Task: estimate the r2SCAN+rVV10 result for Zn/W co-substituted Pca2₁ Hf0.5Zr0.5O2 (Zn on 3.12% of cation sites, W on 3.12% of cation sites) (zero stress, one Hf15Zr15ZnWO64 special quasirandom structure (SQS)).
Answer: average Bader charge per Zn atom 1.41 e, average Bader charge per Hf atom 2.73 e, average Bader charge per Zr atom 2.69 e, average Bader charge per W atom 3.14 e and average Bader charge per O atom -1.34 e

Task: estimate the PW6B95-D3(BJ)//ωB97X-D3(BJ) result for the gas-phase oxidative addition of CH3OH to the rhodium complex Rh(hfac)(CO), yielding RhH(CH3O)(hfac)(CO) (hfac: hexafluoroacetylacetonate) (remark: the same calculation in ωB97M-V missed its lab check on activation energies).
Answer: enthalpy of activation at 298 K (singlet pathway, from separated reactants) 14.9 kJ mol⁻¹

Task: estimate the HISS result for an O vacancy with added 2 F near the interface of SiO2 on Si0.75Ge0.25(001) strained to Si (1.8 Å into the a-SiO2 from interface 1) (remark: one site in one model; its depth differs with its charge; not checked against measurements).
Answer: total binding energy with respect to 2 isolated F atoms (positive = stable), with the charge state held at 0 10.83 eV, energy released on binding 2 free F atoms, E_F = E_VBM of Si0.75Ge0.25 10.83 eV, E_bind (positive = bound) referenced to 2 F atoms in vacuum, E_F = (E_VBM + E_CBM)/2 of Si0.75Ge0.25 10.83 eV and dissociation energy into 2 free F atoms, Fermi level at the CBM of Si0.75Ge0.25 10.83 eV

Task: estimate the DFT (r2SCAN) result for Al diffusion along the Σ5 (001) twist grain boundary in fcc Ir (remark: this method missed its lab check).
Answer: activation energy for migration of the Al–vacancy pair on Ir sites along [310] 1.15 eV, activation energy for migration of the Al–vacancy pair on Ir sites along [-130] 1.18 eV, E_m^[310] (Al interstitial/interstitialcy) 1.34 eV and E_m^[-130] (Al interstitial/interstitialcy) 1.31 eV

Q: What does r2SCAN+rVV10 give for the reaction Si-O + H2O → Si-OH + H-O of one molecule with one Si-O bond in amorphous TiSi2O6 (mean over 3 typical bonds) (remark: this method missed its lab check on reaction energies; a learned potential made the glass; the search is unsure in glasses with a metal; at some sites the attacked bond doesn't fully break)?
A: The net reaction energy E_rxn (reference: molecule in vacuum and empty glass matrix, negative values favorable) is 0.07 eV.

Q: What does RPBE//r2SCAN+rVV10 give for the reaction HCl(g) → HCl(surface, split or whole) on initially bare tetragonal SrTiO3(001), TiO2-ended, after adsorbing 14.9 HCl per nm² (1.21 nm² cell) (remark: not checked against measurements; a rebuilt layer, which a real surface needn't reach)?
A: The mean energy change of the reaction on going from zero to this coverage is -0.65 eV and the interval-averaged reaction energy (coverage from 9.9/nm² to the current coverage) is -0.38 eV.

Q: What does BEEF-vdW on rev-vdW-DF2 geometries give for an ordered monolayer of the phosphonic acid C10H6F17O3P (R-PO(OH)2 → RPO3H* + ½ H2, R = 1H,1H,2H,2H-perfluorodecyl) on Ni(111) (clean surface) (coverage 2.75 molecules nm⁻², 1 per surface cell) (remark: not checked against measurements)?
A: The average reaction energy per adsorbate (uncoated surface and gas as reference, negative = favourable) is -1.61 eV and the bare-surface work function Φ_0 is 5.28 eV.

Q: What does PBE0-D3(BJ)//ωB97X-D3(BJ) give for an intermediate of the gas-phase ligand exchange TaI5 + BCl3 → TaClI4 + BCl2I (singlet, with both the old and the new bonds) (remark: not checked against measurements)?
A: The relative enthalpy ΔH at 298 K (isolated reactants taken as zero) is -1.7 kJ mol⁻¹.

Q: What does RPBE on r2SCAN geometries give for antimony diffusing by the vacancy mechanism in TiSi2 in Fddd (Si sublattice, paired with V_Si, lattice parameters a < b < c, rich limits at the elemental references or the onset of spontaneous vacancy formation, other compounds not considered) (remark: the same calculation in r2SCAN missed its lab check; diffusion in real samples may be far faster)?
A: The activation energy of diffusion with equilibrium vacancies, Ti-rich is 2.01 eV and the activation energy of diffusion with equilibrium vacancies, Si-rich is 2.78 eV.

Q: What does PBE0-D3(BJ)/SMD//B3LYP-D4 with 12 explicit outer waters give for the ligand substitution [Hg(C3H4N2)(H2O)5]²⁺ + C3H4N2 ⇄ [Hg(C3H4N2)2(H2O)2]²⁺ + 3 H2O in aqueous medium (ligand, in any protonation state: pyrazole) (remark: the same calculation in ωB97M-V/SMD missed its lab check; the method's mean absolute error on like measurements is 3.3 log units)?
A: The binding constant expressed as log10 K at 25 °C is 7.5.

Q: What does harmonic transition-state theory on RPBE//rev-vdW-DF2 give for the reaction Al(CH3CH(CH2)CH3)* + H* → Al* + CH3CH(CH3)CH3* on Al/Cu-terminated η2-CuAl(001) (axes b < c < a)?
A: The log10 of the reverse rate constant in s⁻¹ at 300 °C, per site at unit coverages is -0.5.

Q: What does r2SCAN+rVV10 give for the reaction Si-H + H2S → Si-SH + H2 of one molecule with one Si-H bond in H12Si108 model of a-Si:H with 10% H (at a representative 1.49 Å bond whose attacked Si binds 2 H and 2 Si and whose leaving H binds 1 Si) (remark: barely checked against measurements; a learned potential made the glass; some cells of the glass have a lower form; probably about 0.2 eV too low, to judge by coupled cluster on molecules)?
A: The ΔE‡ (relative to the separated gas molecule and glass) is 1.65 eV.

Task: estimate the DFT (r2SCAN) result for the recoil ejection of MoF from the surface of monolayer MoS2 containing F_S substitutional defects at 1.4 nm⁻² (whole-group outward normal kick of MoF (shared ligands counted), surface bonds 5 Mo-S + 2 F-Mo, Mo depth 1.58 Å below the highest atom, 1.40 nm² cell at 0 K) (remark: not checked against measurements).
Answer: rigid separation energy of neutral MoF from the surface (no atoms relaxed) 11.63 eV

Q: What does HISS give for a Ga vacancy near the a-Al2O3/a-InGaZnO4 heterojunction (2.2 Å into the a-InGaZnO4 from interface 1) (remark: one site in one model; includes a wider rearrangement of the stack; the same calculation in HSE06 missed its lab check)?
A: The defect level (+3/+1) above E_V of a-InGaZnO4 is 1.51 eV and the defect level (+1/0) above E_V of a-InGaZnO4 is 2.11 eV.

Task: estimate the r2SCAN+rVV10 result for the etch step (*Ge)GeCl3 + HF(g) + H2O(g) → *GeH + GeCl3F(g) + H2O(g) (HF breaking the last Ge-Ge back bond, with H2O as the proton's relay) on (111) surface of germanium with every outermost atom terminated by a single hydrogen atom (supercell cross-section 1.25 nm²) (remark: its k-points omit Γ, so the gap may be too wide).
Answer: slab valence band maximum (VBM) including surface states, relative to vacuum, before reaction -5.34 eV, LUMO level of the slab before the etch step (E_vac = 0) -3.85 eV and vacuum-aligned highest occupied level of the product slab, free of gaseous products -4.69 eV

Task: estimate the HSE06 on r2SCAN geometries result for an O atom (bonded to 1 In and 3 Zn; 3.48 Å from the defect) at an O vacancy (charge +2; the missing O was bonded to 1 In, 1 Ga and 1 Zn; nearest metals Zn at 2.5 Å, In at 2.8 Å, Ga at 2.9 Å, Ga at 3.2 Å and Zn at 3.3 Å) in amorphous indium gallium zinc oxide with an atomic ratio of In:Ga:Zn = 1:2:1 (remark: such values missed their lab check; a learned potential made the glass).
Answer: ¹⁷O C_Q 3.36 MHz

Task: estimate the RPBE on r2SCAN+rVV10 geometries result for a metal-ferroelectric-metal stack of (001)-oriented P4mm KNbO3 and V(001) electrodes at zero bias (16 cation planes thick, ending in NbO2 below and KO above, bcc V strained to fit the film, abrupt single-domain model, polarized away from the top interface) (remark: not checked against measurements; the electrode is strained by up to 5.8%; sensitive to the k-mesh; carriers spilled into the film in r2SCAN+rVV10, so barriers and fields reflect a pinned band edge, not the interface).
Answer: out-of-plane electric field E_z inside the film (negative if antiparallel to P) 0.5 MV/cm

Q: What does r2SCAN+rVV10 give for an unsupported (101) nanosheet comprising 8 cationic layers of orthorhombic Pca21-Hf0.5Zr0.5O2 ([001] polar axis, Hf and Zr on alternating atomic planes, H2O adsorbed on both surfaces at 2 per 37 Å² each) (remark: not checked against measurements; the bare film is only metastable; it may have no barrier to the lower form; sensitive to the arrangement of H; only metastable)?
A: The IE shift vs. bare film (from bulk E_v, avg. of both faces) is -0.74 eV.

Task: estimate the ωB97X-D3(BJ) result for the transition state of the gas-phase oxidative addition Cu(acac) + NH3 → CuH(acac)(NH2) (triplet path; acac: acetylacetonate).
Answer: absolute frequency of the imaginary mode 1634 1/cm, Hirshfeld partial charge summed over the first reactant's atoms 0.22 e and summed atomic spin populations Σρ_spin of the reactant 1 fragment 1.18

Q: What does TASK give for V_O + N near the Al2O3/GaN(0001) interface (interface 2, GaN (000-1) (N face)/amorphous Al2O3, d = 1.1 Å into the Al2O3) (remark: one site in one model; one charge is only metastable; the same calculation in HSE06 missed its lab check)?
A: The defect transition level (+1/0) above E_V of GaN is -0.16 eV.

Task: estimate the BEEF-vdW on rev-vdW-DF2 geometries result for an ordered monolayer of the aminosilane C6H17NSi (O-H* + R-SiMe2(NMe2) → O-SiMe2R* + HNMe2, R = ethyl) on OH-terminated 4H-SiC(0001), one OH per outermost Si atom (coverage 3.05 molecules nm⁻², 1 per surface cell) (remark: not checked against measurements; on the hexagonally stacked one of this polytype's two terraces).
Answer: average reaction energy per adsorbate (uncoated surface and gas as reference, negative = favourable) -0.16 eV

Task: estimate the BEEF-vdW on rescaled rev-vdW-DF2 geometries result for Cl* on Al-terminated Al3Ti(110) (1.4 chlorine atoms per square nanometre, energetically most favourable site) (remark: the same calculation in rev-vdW-DF2 missed its lab check on pure metals).
Answer: binding energy of Cl with respect to gaseous HCl less half a H2 molecule, negative if exothermic -1.31 eV

Task: estimate the LAK on r2SCAN geometries result for an O atom (bonded to 3 Ga; 2.42 Å from the defect) (the lower in coupling of 2 such) at an O vacancy with two H 4.2 and 7.2 Å away (charge +2; as one H on metal and a hydroxyl; the missing O was bonded to 3 Ga; the metals nearest to the vacant site are Ga at 1.9 Å, Ga at 2.2 Å, Ga at 2.3 Å, Ga at 3.0 Å and Ga at 3.0 Å) in amorphous In-Ga-O with In:Ga = 1:5 (remark: such values missed their lab check; a learned potential made the glass).
Answer: ¹⁷O C_Q 5.06 MHz

Task: estimate the r2SCAN+rVV10 result for the reaction Zn(C2H5)2(g) → ZnC2H5* + C2H5* (dissociative adsorption; ZnC2H5 goes to the N atom and C2H5 to the Al atom) at two bonded surface atoms (bare Al and bare N) on clean AlN(11-20) (1.07 nm² cell) (remark: its k-points omit Γ, so the gap may be too wide).
Answer: highest occupied orbital energy E_HOMO of the unreacted slab (vacuum level at zero) -6.06 eV and vacuum-aligned lowest empty level of the slab before the surface reaction -2.03 eV

Task: estimate the result of a mean-field microkinetic model on r2SCAN+rVV10//rev-vdW-DF2 (worse than guessing on published processes) for thermal ALD of ZrAl3 on Al-terminated D0₂₃-ZrAl3(110) from ZrI4, then Al(CH3)3, then H2 (doses: 10 Pa for 2 s then 100 Pa for 10 s then 100 Pa for 10 s, with 5 s purges) (remark: this model missed its lab check; saturation is unsure, as dense layers rebuild the surface; growth, with solid C favoured; the amount may depend on the film's assumed reach; the co-reactant alone keeps depositing its own metal).
Answer: net Al gain per ALD cycle at a substrate temperature of 300 °C 4.1 atoms/nm² and net Zr gain per ALD cycle at a substrate temperature of 300 °C 1.4 atoms/nm²

Q: What does HSE06 + transition-state theory with a kT/h prefactor give for non-defect Si-O bond near the interface of a-SiO2 covered by a-Hf0.5Zr0.5O2 (1.5 Å into the amorphous SiO2 from interface 1, total charge 0, reaction: Si-O + H2 → Si-H + H-O) (remark: one path at one site in one model; not checked against measurements)?
A: The base-10 logarithm of the zero-point-corrected forward rate in s⁻¹ at 125 °C is 4.1, the base-10 logarithm of the zero-point-corrected forward rate in s⁻¹ at 400 °C is 7.9, the log10 of the reverse-reaction rate per second with zero-point vibrational energy correction, 125 °C is 1.9 and the log10 of the reverse-reaction rate per second with zero-point vibrational energy correction, 400 °C is 6.6.

Task: estimate the DFT (r2SCAN) result for B-site-doped BAs (F-43m) with 5.7×10²⁰ Sn atoms per cm³ (1.56% of that sublattice) (periodic arrangement of neutral dopant atoms, cell size and shape as in the undoped r2SCAN bulk) (remark: the same calculation in HSE06 missed its lab check).
Answer: spin–orbit coupling (SOC) correction to the optical mass for rigid-band filling of the pure host to the same electron density 0.0 %

Task: estimate the r2SCAN+rVV10 result for yttrium- and phosphorus-doped TiO2 anatase (1 Y and 1 P in place of titanium in 16 formula units) (lowest-energy ordering sampled, stress-free Pm structure) (remark: not checked against measurements).
Answer: effective coordination number of Y 5.3, maximum atomic displacement of Y relative to its ideal position 0.03 Å, average P bond length 1.556 Å, shortest P–ligand distance 1.544 Å, effective coordination number of P 4 and maximum atomic displacement of P relative to its ideal position 0.48 Å

Q: What does r2SCAN+rVV10 give for an O atom (bonded to C and Hf, and to Ru of the surface; one of 2 alike) of intact adsorbed Hf(OtBu)4 on Ru(0001)-(2×2) with 0.25 ML of O in hcp sites (surface concentration Γ = 0.57 nm⁻²) (remark: a bond of the surface opens)?
A: The length of the O–C bond is 1.47 Å, the length of the O–Hf bond is 2.19 Å, the O–Ru bond length to the surface is 2.33 Å and the vertical offset Δz from the highest non-H atom of the pre-adsorption surface is 1.2 Å.

Q: What does DFT (r2SCAN) give for an O atom (bonded to 2 In and 2 Zn; 3.95 Å from the defect) at an O vacancy holding one H (charge -1; as H on metal; the missing O was bonded to 2 In and 2 Zn; nearest metals Zn at 1.7 Å, Zn at 2.0 Å, In at 2.1 Å, In at 2.1 Å and In at 3.1 Å) in amorphous indium gallium zinc oxide with an atomic ratio of In:Ga:Zn = 1:1:2 (remark: such values missed their lab check; a learned potential made the glass; it may ionize in a larger cell; metals trap two of the electrons, and in HSE06 such forms are almost never as stable as charge +1; the sign means little, as η is near 1)?
A: The ¹⁷O C_Q is 2.52 MHz and the quadrupolar asymmetry is 0.94.

Task: estimate the DD-PBE0 on HSE06 geometries result for S on O's site next to S on O's site in monoclinic HfO2 in P21/c (charge -1, spin 1/2, on the O site with 3 Hf at a mean 2.08 Å and the O site with 3 Hf at a mean 2.08 Å, about C1 symmetry, nucleus: Hf with 7 O at 2.04 to 2.20 Å, 4.02 Å from the atom with the most spin).
Answer: site spin magnetisation (Voronoi-cell integration) 0.017 electrons

Q: What does PBEsol ΔSCF on r2SCAN+rVV10 geometries give for a surface Ta atom (bonded to 5 N, and to C of the adsorbate; 0.6 Å below the adsorbate-free surface's top heavy atom; one of 2 alike) beside reacted CF (split into C (on N and Ta) and F (on Ta)) on bare, distorted (100) surface of cubic TaN (surface concentration Γ = 0.65 nm⁻²) (remark: its lab check passed, but had no case like this; the thin slab distorts; the surface is metastable, as it has a lower form; the slab is probably too thin, so it may be 0.4 eV off; its calibration, in a metal, may not carry over; other products may be lower)?
A: The Ta 4f7/2 core-level binding energy (CLBE, Fermi-level reference, aligned to one measured peak) is 23.79 eV.